crystal	space group	system	theory	remark	result
ordered Mg₀.₂Hg₀.₈Se	I4̄m2, no. 119	p-type carriers	HSE06 with spin–orbit coupling	-	Seebeck coefficient (1e+18 cm⁻³ doping, 900 K) -148 μV/K; Seebeck coefficient (1e+19 cm⁻³ doping, 900 K) 191 μV/K; Seebeck coefficient (1e+20 cm⁻³ doping, 900 K) 256 μV/K; Seebeck coefficient (1e+21 cm⁻³ doping, 900 K) 110 μV/K
SbAsSe₃	P2₁/m, no. 11	p-type carriers	HSE06 with spin–orbit coupling	-	Seebeck coefficient (1e+18 cm⁻³ doping, 900 K) -60 μV/K; Seebeck coefficient (1e+19 cm⁻³ doping, 900 K) 231 μV/K; Seebeck coefficient (1e+20 cm⁻³ doping, 900 K) 309 μV/K; Seebeck coefficient (1e+21 cm⁻³ doping, 900 K) 126 μV/K
K2PdCl4	P4/mmm	electrons	HSE06 with spin–orbit coupling	-	Seebeck coefficient (1e+18 cm⁻³ doping, 900 K) -692 μV/K; Seebeck coefficient (1e+19 cm⁻³ doping, 900 K) -494 μV/K; Seebeck coefficient (1e+20 cm⁻³ doping, 900 K) -298 μV/K; Seebeck coefficient (1e+21 cm⁻³ doping, 900 K) -114 μV/K
strontium selenite (SrSeO₃)	Pnma, no. 62	p-type carriers	HSE06 with spin–orbit coupling	-	Seebeck coefficient (1e+18 cm⁻³ doping, 900 K) 813 μV/K; Seebeck coefficient (1e+19 cm⁻³ doping, 900 K) 615 μV/K; Seebeck coefficient (1e+20 cm⁻³ doping, 900 K) 416 μV/K; Seebeck coefficient (1e+21 cm⁻³ doping, 900 K) 218 μV/K
BiSbTe₃	R3m, no. 160	electrons in the conduction band	HSE06 with spin–orbit coupling	-	Seebeck coefficient (1e+18 cm⁻³ doping, 900 K) 13 μV/K; Seebeck coefficient (1e+19 cm⁻³ doping, 900 K) -14 μV/K; Seebeck coefficient (1e+20 cm⁻³ doping, 900 K) -106 μV/K
silver scandium indium oxide Ag₂ScInO₄	P3̄m1, no. 164	p-type carriers	r2SCAN with spin–orbit coupling	The undoped crystal's own electrons and holes change the coefficient by 10 μV/K or more up to 10¹⁸ per cm³ at 900 K, and the second set's often at heavier doping and lower temperature too. Those values hang on the gap, and on giving electrons and holes the same relaxation time. r2SCAN usually makes a gap too narrow. HSE06 gives these bands a gap of 2.16 eV	Seebeck coefficient (1e+18 cm⁻³ doping, 900 K) 780 μV/K; Seebeck coefficient (1e+19 cm⁻³ doping, 900 K) 629 μV/K; Seebeck coefficient (1e+20 cm⁻³ doping, 900 K) 431 μV/K; Seebeck coefficient (1e+21 cm⁻³ doping, 900 K) 236 μV/K
yttrium oxyorthogermanate (Y₂GeO₅)	C2/c, no. 15	p-type carriers	HSE06 with spin–orbit coupling	-	Seebeck coefficient (1e+18 cm⁻³ doping, 900 K) 762 μV/K; Seebeck coefficient (1e+19 cm⁻³ doping, 900 K) 563 μV/K; Seebeck coefficient (1e+20 cm⁻³ doping, 900 K) 364 μV/K; Seebeck coefficient (1e+21 cm⁻³ doping, 900 K) 161 μV/K
lithium strontium tantalum oxide LiSr₃TaO₆	R3̄c, no. 167	electrons in the conduction band	HSE06 with spin–orbit coupling	-	Seebeck coefficient (1e+18 cm⁻³ doping, 900 K) -748 μV/K; Seebeck coefficient (1e+19 cm⁻³ doping, 900 K) -550 μV/K; Seebeck coefficient (1e+20 cm⁻³ doping, 900 K) -352 μV/K; Seebeck coefficient (1e+21 cm⁻³ doping, 900 K) -155 μV/K